In4TeSeS2 (P3m1, #156) by r2SCAN+D3(BJ)-ATM -> stiffness matrix element C33 28.76 GPa, stiffness matrix element C44 9.09 GPa, highest phonon frequency at q = 0 for the cell used in the calculation 262.0 1/cm, energy of mixing ΔE_mix (reference states: In2SeS and In2TeS, both in space group P3m1) 5.714 meV atom⁻¹
Al4PAs2Sb (P-42m, #111) by r2SCAN meta-GGA -> stiffness matrix element C33 111.9 GPa, stiffness matrix element C44 54.58 GPa, highest phonon frequency at q = 0 for the cell used in the calculation 399.4 1/cm, VRH Poisson's ratio 0.255, Vickers hardness (empirical model) 6.417 GPa, polycrystalline P-wave velocity 6.007 km s⁻¹
TaSiC2 (P63mc, #186) by DFT (PBE) -> stiffness matrix element C33 396.2 GPa, stiffness matrix element C44 58.07 GPa
BiSbSeTe2 (R3m) by PBE+D3(BJ) -> stiffness matrix element C33 47.77 GPa, stiffness matrix element C44 31.35 GPa